DFT results

crystal & case & method & remark & passivation energy relative to N2 molecules (negative if exothermic) with the Fermi level at Si midgap [eV] & passivation energy with NH3, releasing 3/2 H2 (negative if exothermic, Fermi level at Si midgap) [eV] \\
\hline
regular Si-Si bond plus N near the SiO2-on-Si(001) interface & 0.2 angstroms inside the SiO2 (amorphous) from interface 2 & HISS & one site in one model; the defect moves or rebonds away from this site; not checked against measurements & -0.41 & 0.82 \\